sodium lithium tungsten oxide (NaLiWO4) (#146) / hybrid DFT (HSE06) (remark: doubtful: it includes the strain energy of another functional's geometry) / formation energy referenced to the R-3 phases of Li2WO4 and Na2WO4: 1.620 meV per atom